DFT results

We ran vdW-DF-cx on Ge2Mg2Sr (I4/mmm, tetragonal) and found that its density of states within about 0.4 eV of the Fermi level is 0.332 states/eV per atom.
We ran r2SCAN+rVV10 on ordered Hf2CrZn0.5Cd0.5 (Pmmm, orthorhombic) (1:1 superlattice) and found that its density of states within about 0.4 eV of the Fermi level is 0.936 states/eV per atom.
We ran PBEsol on ordered Mo0.5W0.5Al5 (P312, trigonal) (1:1 superlattice) and found that its density of states within about 0.4 eV of the Fermi level is 0.191 states/eV per atom, its shear modulus (Hill average) is 101.9 GPa, its Young's modulus (Hill average) is 242.4 GPa, its highest zone-centre vibration of the computed cell is 410.3 cm⁻¹, its Poisson's ratio (Hill average) is 0.190 and its longitudinal speed of sound in a polycrystal is 7.278 km/s.
When Co3Ti (I4/mmm, tetragonal) is calculated with LDA, the density of states within about 0.4 eV of the Fermi level is 1.409 states/eV per atom, the spin polarisation near the Fermi level is -3.48 % and the largest spin moment on one atom is 0.229 μB.